- diffusion of the pair of substitutional Cl and a vacancy on Si sites along the (103)[010] symmetric tilt grain boundary in C11b WSi2: RPBE (remark: not checked against measurements) migration energy along [010] 2.47 eV, migration energy along [-301] 2.86 eV, lowest-direction migration energy relative to bulk 1.11 eV, migration barrier in the easiest direction minus the bulk's, plus the segregation energy -0.50 eV
- diffusion of the pair of substitutional Si and a vacancy on Al sites along the (211) twin boundary in θ-CuAl2: DFT (r2SCAN) (remark: not checked against measurements; a lower path may exist) migration energy along [01-1] 0.84 eV, migration activation energy in-plane, at right angles to [01-1] 0.84 eV, lowest-direction migration energy relative to bulk 0.09 eV, migration barrier in the easiest direction minus the bulk's, plus the segregation energy -0.52 eV
- tungsten (W) (space group Pm-3n, No. 223), Cd diffusion via vacancies, on W's site, paired with a vacancy of W: optB86b-vdW on r2SCAN geometries (remark: not checked against measurements) barrier to long-range 3D migration 3.05 eV, energy of the highest solute–vacancy exchange transition state above the lowest-energy solute–vacancy pair 1.48 eV, binding energy of the solute–vacancy pair (positive values mean binding) 0.59 eV
- dimolybdenum carbide (Mo2C) (space group Pbcn, No. 60), vanadium interstitial migration, axes a < c < b: DFT (r2SCAN) (remark: not checked against measurements) migration energy along [001] 1.03 eV, barrier to long-range 3D migration 1.53 eV, dissolution energy of V at the rate-limiting saddle point (reference: bulk vanadium) 4.99 eV
- rhenium (Re) (space group P6_3/mmc, No. 194), La diffusion via vacancies, on Re's site, paired with a vacancy of Re: PBEsol on r2SCAN geometries (remark: not checked against measurements) barrier to long-range 3D migration 2.67 eV, energy of the highest solute–vacancy exchange transition state above the lowest-energy solute–vacancy pair 2.67 eV
- IrAl (space group Pm-3m, No. 221), Ni diffusion via vacancies, on Al's site, paired with a vacancy of Al: DFT (r2SCAN) (remark: not checked against measurements; the ideal crystal is unstable in this method; activation energies built on it missed their lab check) barrier to long-range 3D migration 2.68 eV, energy of the highest solute–vacancy exchange transition state above the lowest-energy solute–vacancy pair 2.68 eV
- cuprite (cuprous oxide), Ar interstitial migration, path: the lowest for long-range travel, charge 0: hybrid DFT (HSE06) (remark: an unconfirmed saddle; not checked against measurements) E_mig 0.34 eV
- molybdenum monocarbide (MoC) (space group P-6m2, No. 187), Ir diffusion via vacancies, on Mo's site, paired with a vacancy of Mo: RPBE on r2SCAN geometries (remark: not checked against measurements; activation energies built on it missed their lab check) migration energy along [001] 3.40 eV, upper bound on the migration barrier for three-dimensional diffusion 3.67 eV, energy of the highest solute–vacancy exchange transition state above the lowest-energy solute–vacancy pair 1.68 eV
- fcc nickel, Ni-vacancy-assisted migration of Ni-site Ga, path: the lowest for long-range travel: RPBE E_mig 1.14 eV
- niobium trialuminide (NbAl3) (space group I4/mmm, No. 139), Au diffusion via vacancies, on Al's site, paired with a vacancy of Al: RPBE on r2SCAN geometries (remark: not checked against measurements; activation energies built on it missed their lab check) barrier to migration parallel to the (001) plane 1.47 eV, upper bound on the migration barrier for three-dimensional diffusion 1.67 eV, energy of the highest solute–vacancy exchange transition state above the lowest-energy solute–vacancy pair 1.47 eV
- NbN (space group P-6m2), Sc migration by the vacancy mechanism, on Nb's site, paired with a vacancy of Nb: DFT (r2SCAN) (remark: not checked against measurements; activation energies built on it missed their lab check) barrier to migration parallel to the (001) plane 3.11 eV, upper bound on the migration barrier for three-dimensional diffusion 3.54 eV, energy of the highest solute–vacancy exchange transition state above the lowest-energy solute–vacancy pair 1.78 eV
- Ti2AlN (space group P6_3/mmc, No. 194), Hf diffusion via vacancies, on Al's site, paired with a vacancy of Al: DFT (r2SCAN) (remark: not checked against measurements; an upper bound; activation energies built on it missed their lab check) barrier to migration parallel to the (001) plane 0.88 eV, energy of the highest solute–vacancy exchange transition state above the lowest-energy solute–vacancy pair 0.64 eV
- fluorite calcium fluoride, Ta interstitial migration, path: the lowest for long-range travel, charge +2: DFT (r2SCAN) (remark: not checked against measurements) E_mig 3.01 eV, migration volume ΔV_m = ∂E_m/∂P 12.3 Å3
- molybdenum phosphide (MoP) (space group P-6m2, No. 187), Ca diffusion via vacancies, on Mo's site, paired with a vacancy of Mo: optB86b-vdW on r2SCAN geometries (remark: not checked against measurements; a structure wasn't relaxed in its final electronic state; activation energies built on it missed their lab check) barrier to migration parallel to the (001) plane 3.94 eV, upper bound on the migration barrier for three-dimensional diffusion 5.46 eV, energy of the highest solute–vacancy exchange transition state above the lowest-energy solute–vacancy pair 1.37 eV
- diffusion of the interstitial H along the Σ19 (331)[1-10] symmetric tilt grain boundary in diamond-cubic Si, charge -1: DD-PBE0 (remark: not checked against measurements; no finite-size charge correction; a filled level lies in the conduction band, so the defect's own charge may not be the cell's; its electronic state is unsure) migration energy along [11-6] 0.92 eV, lowest-direction migration energy relative to bulk -0.21 eV
- HfN (space group Fm-3m), Fe migration by the vacancy mechanism, on N's site, paired with a vacancy of N: DFT (r2SCAN) (remark: not checked against measurements; activation energies built on it missed their lab check) barrier to long-range 3D migration 2.73 eV, energy of the highest solute–vacancy exchange transition state above the lowest-energy solute–vacancy pair 2.58 eV
- ScAl (space group Pm-3m, No. 221), Bi diffusion via vacancies, starting from Bi on Sc's site and a vacancy of Sc, whose lowest pair has Bi moved to Al's site: RPBE on r2SCAN geometries (remark: not checked against measurements; the whole cell distorts, so it may depend on the cell's size; an upper bound; activation energies built on it missed their lab check) barrier to long-range 3D migration 1.34 eV, energy of the highest solute–vacancy exchange transition state above the lowest-energy solute–vacancy pair 1.28 eV
- Ta5N6 (space group P6_3/mcm, No. 193), Ag interstitial migration: HSE06 on r2SCAN geometries (remark: not checked against measurements; a lower path may be missing; may be a little too low, as the path may rely on the cell's periodic images; a hybrid on so coarse a k-mesh is unreliable in a metal) barrier to migration parallel to the (001) plane 3.82 eV
- diffusion of the interstitial H in bulk C54 TiSi2: rev-vdW-DF2 (remark: the same calculation in r2SCAN missed its lab check) E_mig 0.41 eV
- tantalum nitride (TaN) (space group P-62m, No. 189), Cd diffusion via vacancies, on Ta's site, paired with a vacancy of Ta: DFT (r2SCAN) (remark: not checked against measurements; activation energies built on it missed their lab check) barrier to migration parallel to the (001) plane 4.50 eV, upper bound on the migration barrier for three-dimensional diffusion 4.97 eV, energy of the highest solute–vacancy exchange transition state above the lowest-energy solute–vacancy pair 0.99 eV
- Ni3Si (space group Pm-3m), Hf migration by the vacancy mechanism, starting from Hf on Ni's site and a vacancy of Ni, whose lowest pair has Hf moved to Si's site: optB86b-vdW on r2SCAN geometries (remark: not checked against measurements; an upper bound; activation energies built on it missed their lab check) barrier to long-range 3D migration 1.14 eV, energy of the highest solute–vacancy exchange transition state above the lowest-energy solute–vacancy pair 0.13 eV
- purple plague (AuAl2) (space group Fm-3m, No. 225), Co diffusion via vacancies, on Al's site, paired with a vacancy of Al: PBEsol on r2SCAN geometries (remark: not checked against measurements; activation energies built on it missed their lab check) barrier to long-range 3D migration 1.31 eV, energy of the highest solute–vacancy exchange transition state above the lowest-energy solute–vacancy pair 1.31 eV
- diffusion of the pair of substitutional Ag and a vacancy on Ru sites in bulk CsCl-type RuAl: DFT (r2SCAN) (remark: not checked against measurements) E_mig 2.26 eV
- diffusion of the pair of substitutional Al and a vacancy on Si sites in bulk fluorite CoSi2: DFT (PBEsol) (remark: not checked against measurements) E_mig 1.85 eV